We ran HSE06 on an In-on-Zn substitution (InZn) in zinc aluminum telluride [P-42m] (1 of 4 replaced) and found that its calculated widest band gap in the vicinity of the Fermi level is 1.511 eV and its calculated HOMO-LUMO gap is 0.000 eV. We ran r²SCAN+D3(BJ)-ATM on a neutral vacant Ti site (VTi) in K2TiWN4 [I-4] (40 atoms per supercell) and found that its calculated widest band gap in the vicinity of the Fermi level is 1.709 eV and its calculated HOMO-LUMO gap is 0.308 eV.